Simulation summary

TaNbCSe2 (space group P3m1, No. 156)
functional: rVV10
bulk modulus B: 70 GPa

Pd3In (space group Pm-3m, No. 221), -0.75% biaxial strain in the (111) plane
functional: r2SCAN
frequency of the lowest Γ-point optical mode (negative values denote imaginary frequencies): 119.8 cm^-1

Cd4HgS5 (space group I-4)
functional: PBEsol
directionally averaged hole effective mass (harmonic mean): 0.213 m_e
Voigt–Reuss–Hill shear modulus: 17.30 GPa
polycrystalline Young's modulus (Hill): 47.42 GPa
C11: 79.69 GPa
C12: 48.97 GPa

Ti2Mo2Ru (space group I4/mmm, No. 139)
functional: PBEsol
bulk modulus B: 222 GPa

La2CF2 (space group P-3m1)
functional: PBEsol
remark: without LO-TO splitting
highest phonon wavenumber at q = 0 (without LO–TO splitting): 466 cm^-1

SrO2 (space group Cmcm, No. 63), on the lattice of CaO2
functional: TM
remark: doubtful: it relaxed to a cell whose proportions differ from the given one's by over 8%
calculated direct gap Eg,dir: 2.837 eV

ZrSi2C3 (space group Pmm2, No. 25)
functional: HSE06
calculated band gap: 0.87 eV

MgPtP (space group P-6m2), on the lattice of MgNiP
functional: PBEsol
basal-plane ρλ: 8.320 10⁻¹⁶ Ω m²
product of resistivity and electron mean free path along the c direction: 15.18 10⁻¹⁶ Ω m²

NaSrSb (space group F-43m, No. 216)
functional: rMGGAC
remark: doubtful
directionally averaged hole effective mass (harmonic mean): 3.286 m_e

Ni4Au (space group C2/m, No. 12)
functional: r2SCAN+rVV10
cell volume per atom: 12.1 Å³ per atom

NaRa2O6Br (space group Fm-3m)
functional: HSE06
cell volume per atom: 14.5 Å³ per atom

WRhPt (space group Imm2)
functional: HSE06
frequency of the lowest Γ-point optical mode (negative values denote imaginary frequencies): 118.3 cm^-1